First-principles data

Q: What does DFT (r2SCAN) give for the (010) surface of Sr2Ga2Ge (C2/m, no. 12) (4.2 Å film)?
A: The ⟨d_NN⟩ is 2.764 angstrom, the height difference between the highest and lowest nuclei in the film is 3.053 angstrom and the shortest interatomic distance d_min is 2.421 angstrom.

Q: What does DFT-PBEsol give for the (11-20) surface of RbEuS2 (R-3m) (6.2 Å film)?
A: The ⟨d_NN⟩ is 2.842 angstrom, the height difference between the highest and lowest nuclei in the film is 4.492 angstrom and the shortest interatomic distance d_min is 2.667 angstrom.

Task: estimate the hybrid DFT (HSE06) result for the (101) surface of Rb4SSe (P4/mmm) (4.5 Å film).
Answer: ⟨d_NN⟩ 3.393 angstrom, height difference between the highest and lowest nuclei in the film 2.313 angstrom and shortest interatomic distance d_min 3.363 angstrom

Task: estimate the DFT (r2SCAN) result for the (100) surface of MgPtPd4 (Cmmm, no. 65) (5.9 Å film).
Answer: ⟨d_NN⟩ 2.717 angstrom, height difference between the highest and lowest nuclei in the film 3.906 angstrom and shortest interatomic distance d_min 2.692 angstrom

Task: estimate the r²SCAN+D3(BJ) result for a 2D sheet of 1T-HfTe2 (1 layer).
Answer: ⟨d_NN⟩ 2.883 angstrom, z_max − z_min of the atomic positions 3.482 angstrom and a-axis length 3.980 angstrom

Q: What does DFT-PBEsol give for a film with its surfaces parallel to the (001) planes of BaSr (about 10 Å thick, with Eu for the outermost Sr)?
A: The ⟨d_NN⟩ is 4.093 angstrom, the z_max − z_min of the atomic positions is 7.388 angstrom and the nearest-neighbor distance between a substituted site and the rest of the film is 4.055 angstrom.

Q: What does r²SCAN+D3(BJ) give for a 2D sheet of Cr2Te2BrI (Pmm2, no. 25) (1 layer)?
A: The ⟨d_NN⟩ is 2.663 angstrom, the z_max − z_min of the atomic positions is 6.037 angstrom, the a-axis length is 3.816 angstrom and the unit-cell edge length b is 5.439 angstrom.

Task: estimate the DFT-PBEsol result for the (110) surface of InAlS2 (C2/m, no. 12) (15.2 Å film).
Answer: ⟨d_NN⟩ 2.345 angstrom, height difference between the highest and lowest nuclei in the film 14.13 angstrom and shortest interatomic distance d_min 2.143 angstrom

Task: estimate the DFT-PBEsol result for a film with its surfaces parallel to the (001) planes of BiF2Cl (about 14 Å thick (on the ordered crystal's own axes), with Br for the outermost F).
Answer: ⟨d_NN⟩ 2.551 angstrom, z_max − z_min of the atomic positions 14.95 angstrom and nearest-neighbor distance between a substituted site and the rest of the film 2.867 angstrom

Task: estimate the DFT (r2SCAN) result for the (0001) surface of MoGe2 (P6222, no. 180) (11.2 Å film).
Answer: ⟨d_NN⟩ 2.541 angstrom, height difference between the highest and lowest nuclei in the film 9.255 angstrom and shortest interatomic distance d_min 2.478 angstrom

Q: What does hybrid DFT (HSE06) give for the (110) surface of Ni2Ge3O8 (C2/m, no. 12) (4.9 Å film)?
A: The ⟨d_NN⟩ is 1.833 angstrom, the height difference between the highest and lowest nuclei in the film is 3.878 angstrom and the shortest interatomic distance d_min is 1.709 angstrom.

Q: What does hybrid DFT (HSE06) give for the (001) surface of Pb2STe (C2/m, no. 12) (14.3 Å film)?
A: The ⟨d_NN⟩ is 2.900 angstrom, the height difference between the highest and lowest nuclei in the film is 13.44 angstrom and the shortest interatomic distance d_min is 2.753 angstrom.